Relaxed structures from a DFT study of interstitial H near the interface of orthorhombic HfO2(100) on amorphous SiO2

They can include metastable forms and reference structures, such as a clean host or a free molecule. Learned potentials proposed many of the starting structures, and made any amorphous part.

A periodic cell (HHf100O348Si74, net moment 1 μB), relaxed in HSE06:
523
Lattice="11.312 11.2991 0 -11.2096 11.2991 0 0 0 25.829" pbc="T T T"
O -1.617 7.975 0.012
O -0.088 10.224 0.029
O -1.564 19.273 0.011
O -0.041 21.518 0.043
O -4.491 12.377 0.14
O 2.868 6.017 0.152
O -6.319 7.645 0.218
O 4.926 7.654 0.223
O 6.766 12.38 0.154
O 2.926 17.317 0.157
O 0.339 6.767 0.324
O -4.022 8.848 0.262
O 7.235 8.851 0.276
O -1.929 13.209 0.29
O 9.324 13.212 0.304
O 0.393 18.067 0.321
O -8.814 10.923 0.397
O 2.45 10.929 0.39
O 4.919 15.449 0.429
O -6.336 15.454 0.406
Hf 2.454 13.137 0.945
Hf -2.131 15.415 0.945
Hf -2.184 4.118 0.956
Hf 1.089 4.964 0.966
Hf -8.815 13.134 0.951
Hf 1.143 16.261 0.955
Hf -7.711 9.301 1.096
Hf 3.543 9.304 1.103
Hf -0.008 8.576 1.185
Hf 0.044 19.87 1.195
Hf 4.614 5.876 1.282
Hf -4.452 10.688 1.255
Hf 6.808 10.691 1.266
Hf -5.332 14.096 1.338
Hf 4.669 17.18 1.288
Hf -3.068 7.382 1.402
Hf -0.781 11.907 1.425
Hf 10.473 11.907 1.437
Hf 5.93 14.094 1.359
Hf -3.015 18.679 1.401
O -2.501 10.708 1.744
O 8.757 10.708 1.756
O -6.988 12.909 1.783
O 4.275 12.902 1.789
O -0.34 15.003 1.841
O -0.395 3.703 1.851
O -4.708 6.189 1.882
O 1.85 8.43 1.902
O -4.659 17.493 1.869
O 1.906 19.731 1.899
O 2.009 3.388 2.434
O -5.944 10.055 2.398
O 5.318 10.053 2.407
O 0.998 12.39 2.443
O -3.543 14.623 2.401
O 7.722 14.622 2.424
O 2.066 14.692 2.43
O 0.941 1.09 2.451
O -2.407 5.593 2.575
O 3.198 5.564 2.641
O -7.108 7.877 2.642
O -1.372 7.905 2.55
O 4.15 7.877 2.647
O -2.357 16.891 2.57
O -1.323 19.202 2.556
O -0.264 10.191 2.664
O -4.747 12.315 2.706
O 6.514 12.315 2.726
O 3.263 16.865 2.655
O -0.216 21.488 2.676
O 0.717 6.117 2.942
O 0.773 17.422 2.94
O -3.781 8.64 2.983
O 7.483 8.637 2.99
O -8.241 10.682 3.022
O 3.022 10.677 3.015
O -5.923 15.308 3.011
O 5.346 15.295 3.036
O -1.493 1.622 3.114
O -1.438 12.924 3.097
Hf 0.258 2.835 3.612
Hf -4.229 5.094 3.643
Hf 2.414 7.293 3.608
Hf -6.611 11.813 3.595
Hf 4.647 11.808 3.602
Hf 0.315 14.135 3.601
Hf -4.181 16.395 3.629
Hf 2.467 18.594 3.61
Hf -2.019 9.656 3.702
Hf 9.24 9.655 3.712
Hf 3.416 4.055 4
Hf -0.997 6.276 4.012
Hf -5.626 8.554 3.958
Hf 5.636 8.554 3.96
Hf -9.998 10.831 3.978
Hf 1.264 10.831 3.971
Hf -3.286 13.104 3.996
Hf 7.973 13.106 4.02
Hf 3.473 15.355 4.009
Hf -0.944 17.574 4.01
O -0.959 4.221 4.521
O -5.456 6.498 4.481
O 5.805 6.5 4.471
O 1.254 8.749 4.502
O -3.191 11.055 4.515
O 8.074 11.056 4.531
O -7.722 13.264 4.457
O 3.542 13.262 4.459
O -0.905 15.521 4.505
O 1.304 20.047 4.506
O 0.511 1.28 5.018
O -1.729 8.072 5.041
O -6.215 10.314 5.009
O 5.05 10.314 5.016
O 0.568 12.579 5.008
O -3.935 14.849 5.02
O -1.676 19.37 5.049
O 2.738 5.799 5.101
O 7.326 14.853 5.054
O 2.793 17.1 5.109
O 1.67 3.533 5.208
O -2.824 5.802 5.198
O -7.333 8.047 5.239
O 3.928 8.048 5.24
O -0.583 10.333 5.236
O 1.724 14.832 5.205
O -2.773 17.101 5.197
O -5.058 12.589 5.281
O 6.211 12.59 5.309
O -0.534 21.632 5.252
O 0.175 6.509 5.718
O -4.338 8.79 5.672
O 6.927 8.792 5.676
O -8.804 11.043 5.714
O 2.463 11.043 5.707
O -2.076 13.316 5.73
O 4.705 15.545 5.719
O -6.552 15.551 5.695
O 0.225 17.808 5.718
O 9.181 13.317 5.756
Hf 0.074 8.593 6.249
Hf -2.192 4.066 6.282
Hf 4.549 6.317 6.256
Hf -4.439 10.849 6.254
Hf 6.828 10.847 6.269
Hf -8.919 13.088 6.261
Hf 2.35 13.088 6.258
Hf -2.142 15.361 6.263
Hf 4.603 17.617 6.265
Hf 0.122 19.892 6.258
Hf 1.355 5.107 6.646
Hf -3.179 7.393 6.578
Hf -7.627 9.635 6.6
Hf 3.638 9.636 6.6
Hf -0.886 11.922 6.584
Hf 10.371 11.92 6.606
Hf -5.384 14.162 6.622
Hf 1.406 16.408 6.643
Hf -3.125 18.694 6.582
Hf 5.884 14.162 6.652
O -4.865 6.201 7.105
O 1.913 8.521 7.127
O -2.622 10.783 7.148
O -0.312 15.252 7.142
O -4.819 17.514 7.094
O 1.96 19.817 7.133
O -0.365 3.954 7.164
O 8.639 10.782 7.173
O -7.101 13.029 7.171
O 4.164 13.029 7.181
O 0.829 1.129 7.584
O -1.4 7.923 7.62
O -5.87 10.197 7.627
O 5.393 10.199 7.634
O 0.885 12.423 7.57
O -3.612 14.716 7.644
O -1.347 19.221 7.634
O 3.138 5.642 7.669
O 7.659 14.719 7.704
O 3.19 16.937 7.678
O -2.518 5.659 7.812
O -7.002 7.938 7.837
O 4.265 7.937 7.839
O -0.265 10.168 7.788
O -2.476 16.96 7.819
O -0.214 21.466 7.807
O 1.983 3.375 7.907
O -4.717 12.444 7.913
O 6.55 12.447 7.948
O 2.036 14.671 7.9
O 0.764 6.236 8.334
O -3.763 8.521 8.317
O 7.5 8.526 8.321
O 0.811 17.531 8.336
O -1.519 1.732 8.418
O -8.195 10.768 8.363
O 3.071 10.77 8.361
O -1.464 13.029 8.383
O -5.982 15.248 8.376
O 5.289 15.235 8.413
Hf -2.071 9.689 8.844
Hf 0.188 2.86 8.926
Hf -4.34 5.189 8.886
Hf 2.497 7.396 8.855
Hf 9.194 9.683 8.866
Hf -6.487 11.933 8.924
Hf 4.776 11.927 8.933
Hf 0.234 14.162 8.907
Hf -4.3 16.485 8.865
Hf 2.544 18.695 8.858
Hf -10.04 10.772 9.145
Hf 1.219 10.774 9.124
Hf -1.092 6.386 9.16
Hf -1.045 17.672 9.169
Hf 3.422 4.015 9.329
Hf -5.582 8.665 9.268
Hf 5.682 8.661 9.271
Hf -3.309 13.194 9.277
Hf 7.954 13.203 9.332
Hf 3.464 15.315 9.325
O 1.206 8.724 9.64
O -5.585 6.57 9.671
O 5.705 6.58 9.698
O 1.252 20.018 9.656
O -0.983 4.322 9.809
O -0.947 15.608 9.767
O -3.028 11.197 9.918
O 8.249 11.203 9.956
O -7.694 13.246 9.957
O 3.571 13.244 9.967
O 0.633 1.211 10.096
O 0.673 12.51 10.08
O 2.721 5.806 10.232
O -1.702 8.127 10.206
O -6.114 10.429 10.214
O 5.16 10.422 10.224
O 2.772 17.107 10.235
O -1.668 19.412 10.231
O -0.596 10.329 10.321
O -3.925 14.968 10.256
O -0.542 21.62 10.344
O -2.883 5.941 10.368
O 7.327 14.989 10.385
O -2.84 17.223 10.41
O -7.393 8.164 10.508
O 3.865 8.164 10.502
O 1.606 3.523 10.601
O -5.043 12.746 10.559
O 6.213 12.739 10.596
O 1.648 14.821 10.586
O -4.293 8.913 10.939
O 6.987 8.895 10.946
O -0.001 6.534 10.994
O -6.54 15.61 11.002
O 4.685 15.586 11.029
O 0.048 17.814 10.994
O -2.148 2.188 11.133
O -8.99 10.815 11.1
O 2.253 10.813 11.088
O -2.098 13.472 11.099
Hf 4.435 6.383 11.416
Hf 0.117 8.626 11.408
Hf -2.221 15.506 11.447
Hf 4.496 17.679 11.41
Hf 0.155 19.9 11.421
Hf -2.251 4.25 11.466
Hf -9.029 12.847 11.489
Hf 2.213 12.843 11.476
Hf -4.546 10.933 11.615
Hf 6.707 10.916 11.649
Hf -1.252 11.698 11.639
Hf 9.99 11.691 11.661
Hf 1.228 5.247 11.825
Hf -3.062 7.529 11.81
Hf 1.291 16.54 11.823
Hf -3.047 18.786 11.83
Hf -5.237 14.374 12.029
O -4.902 6.332 12.135
Hf 5.944 14.337 12.074
O 6.309 6.32 12.229
O 1.803 8.211 12.279
Hf -7.923 9.467 12.29
Hf 3.322 9.471 12.299
O 1.859 19.508 12.273
O -0.441 3.962 12.476
O -2.817 11.039 12.542
O -0.401 15.276 12.47
O 0.282 1.447 12.606
O 8.422 11.066 12.581
O 0.332 12.778 12.586
O 3.001 5.801 12.802
O 3.063 17.09 12.804
O -2.499 5.78 12.948
O -1.401 8.159 12.854
O -0.298 10.281 12.897
O -7.751 12.299 12.948
O 3.504 12.297 12.929
O -1.36 19.33 12.897
O -0.314 21.502 12.902
O -6.086 10.38 13.032
O 5.156 10.362 13.05
O -6.653 7.722 13.134
O 4.57 7.772 13.131
O -5.099 12.586 13.059
O 6.123 12.562 13.094
O -2.671 16.829 13.05
O 1.892 3.258 13.239
O 1.947 14.576 13.217
O 7.507 15.085 13.193
Si 0.281 2.852 13.384
Si 0.334 14.173 13.374
Si -5.176 7.2 13.544
O -3.985 8.234 13.52
O 7.258 8.286 13.489
O -6.674 14.718 13.537
Si 6.042 7.28 13.583
O 4.585 14.703 13.551
O 0.795 5.827 13.744
Si -6.401 11.845 13.719
Si 4.824 11.817 13.746
O 0.857 17.123 13.745
Si -0.96 9.26 13.984
Si -0.921 20.463 14.006
Si -3.46 5.136 14.108
O -4.141 15.023 14.112
O -8.551 9.832 14.154
O 2.699 9.849 14.168
Si 3.174 3.51 14.335
Si 2.267 6.114 14.29
Si 3.211 14.795 14.344
Si 2.332 17.401 14.29
Si -3.515 16.531 14.41
O -4.798 5.98 14.586
O -0.273 2.703 14.843
O 0.3 8.709 14.814
O -0.195 14.004 14.84
H -4.769 14.704 14.779
O -4.801 17.502 14.761
O 0.369 19.967 14.819
O 2.891 4.882 15.136
O 9.175 9.512 15.127
O -2.093 9.61 15.085
O 2.94 16.164 15.143
O 2.525 7.425 15.171
Si 1.87 8.912 15.167
O 2.602 18.71 15.17
Si 1.94 20.192 15.156
O -2.573 4.986 15.446
O -6.388 12.021 15.351
O 4.8 11.975 15.373
O 2.89 13.632 15.429
O -8.303 13.679 15.47
O -2.536 16.523 15.67
O 0.443 11.604 15.94
O -10.754 11.657 15.959
Si -0.221 1.797 16.174
Si -0.144 13.082 16.162
Si 4.128 13.125 16.331
Si -7.046 13.159 16.327
O -1.801 7.368 16.409
O -6.051 14.469 16.496
O 5.065 14.456 16.494
Si -2.096 8.956 16.582
O -1.694 12.893 16.573
O 9.545 12.859 16.58
Si -1.887 5.785 16.687
O -9.44 9.521 16.668
O 1.785 9.518 16.69
O -1.569 18.738 16.689
Si -1.974 20.303 16.676
Si -1.724 17.16 16.907
O -0.485 5.051 17.037
Si 0.553 10.472 17.121
O -0.355 16.33 17.117
Si 0.693 21.821 17.126
O 7.509 14.381 17.237
O 0.549 2.671 17.288
O 0.658 13.938 17.27
O -3.661 14.408 17.333
O -3.518 9.165 17.387
O 7.797 9.203 17.446
O -0.861 9.684 17.358
O -0.76 21.119 17.377
Si 6.055 14.885 17.695
O -7.462 12.729 17.837
O 3.704 12.699 17.842
Si 8.702 13.482 17.805
Si -5.119 14.915 17.756
Si -2.479 13.466 17.852
Si -0.23 3.838 18.092
O -2.675 5.579 18.064
Si -0.087 15.085 18.131
O -5.031 16.488 18.149
O 6.109 16.455 18.111
O -2.465 16.887 18.3
O -10.25 11.31 18.495
O 0.836 11.328 18.471
O -1.587 3.121 18.648
O -3.117 12.234 18.655
O 8.05 12.286 18.657
O -1.429 14.356 18.709
Si -4.225 8.917 18.852
Si 7.082 8.944 18.905
Si -3.965 5.812 18.964
O -5.633 14.099 19.04
O 5.592 14.053 18.996
O -5.837 9.064 19.147
Si -3.834 17.138 19.075
O -4 7.382 19.244
O 5.466 9.066 19.176
O 0.642 4.321 19.332
O 7.329 7.415 19.308
Si -6.931 13.181 19.318
Si 4.285 13.161 19.303
O 0.801 15.559 19.363
O 1.273 6.881 19.665
O 1.303 18.165 19.662
O -3.505 9.935 19.881
O 7.785 9.981 19.927
O 10.072 11.291 19.938
Si 8.495 11.426 19.944
Si 0.405 22.233 19.924
O 0.59 9.354 20.007
Si 0.333 10.926 19.953
Si -2.785 11.37 19.972
O 0.573 20.646 20.023
O -1.219 11.195 20.137
O -6.465 11.881 20.125
O 4.741 11.851 20.102
O -7.912 13.981 20.344
O -3.811 5.081 20.388
Si 1.143 5.426 20.359
O -8.211 8.699 20.369
O 3.094 8.683 20.406
O 3.341 13.982 20.352
Si 1.242 16.71 20.371
Si 1.553 8.212 20.544
O -3.763 16.403 20.497
Si 1.566 19.51 20.53
Si -6.608 8.779 20.567
Si 4.696 8.782 20.596
O 2.609 5.093 20.91
O 2.722 16.428 20.919
O -10.241 11.73 21.14
O 1.081 11.742 21.108
O -3.269 12.218 21.23
O 5.151 15.627 21.204
O -6.151 15.674 21.216
O -6.088 7.441 21.318
O 5.222 7.442 21.341
O 8.114 12.246 21.255
Si 3.55 3.907 21.411
Si 3.631 15.207 21.409
O 0.166 5.521 21.648
O -6.248 9.915 21.667
O 5.057 9.928 21.685
Si -6.531 11.489 21.699
Si 4.748 11.5 21.684
Si -4.662 15.926 21.742
Si 6.645 15.933 21.678
O 0.258 16.788 21.658
O 1.037 7.943 22.06
O 1.083 19.231 22.053
O -7.958 11.779 22.329
O -4.03 14.558 22.292
O 7.315 14.595 22.259
O 3.338 11.776 22.361
Si -3.988 12.962 22.428
Si 7.324 12.998 22.404
Si -9.53 11.964 22.55
Si 1.761 11.97 22.539
O 5.834 12.389 22.48
O -5.467 12.336 22.565
O -4.765 5.795 22.805
Si 0.433 6.627 22.807
Si 0.498 17.912 22.808
Si -5.806 7.037 22.863
Si 5.45 7.039 22.894
O -4.757 17.064 22.889
O 3.343 3.661 23.003
O 3.417 14.969 23.002
O 1.365 2.135 23.148
O 1.44 13.439 23.136
O 4.055 6.737 23.626
O 1.26 10.886 23.645
O 4.136 18.001 23.631
O -0.922 6.761 23.666
O -5.101 8.238 23.717
O 6.166 8.237 23.738
O -10.006 10.877 23.661
O -0.861 18.049 23.66
O 1.598 6.237 23.836
O -3.109 12.693 23.763
O 8.142 12.714 23.774
O 1.667 17.538 23.838
Si 2.491 2.845 24.118
Si 2.561 14.15 24.112
Si 2.8 6.974 24.65
Si 2.876 18.265 24.646
O -7.913 13.035 24.945
O 3.365 13.045 24.946
O 2.628 8.493 25.167
Si -5.395 8.683 25.224
Si 5.861 8.689 25.239
Si -10.111 11.063 25.243
Si 1.156 11.067 25.23
O 2.71 19.787 25.155
Si -1.118 6.43 25.255
Si -3.295 13.218 25.252
Si 7.958 13.226 25.266
Si -1.063 17.73 25.251
O 1.867 3.573 25.484
O -0.626 4.787 25.514
O 1.925 14.877 25.474
O -0.57 16.086 25.505
O -6.063 10.104 25.621
O 5.195 10.11 25.631
O -3.788 14.716 25.602
O 7.465 14.721 25.624
O 0.641 12.53 25.749
O 0.582 1.227 25.759
O -2.662 5.887 25.806
O -2.606 17.186 25.802
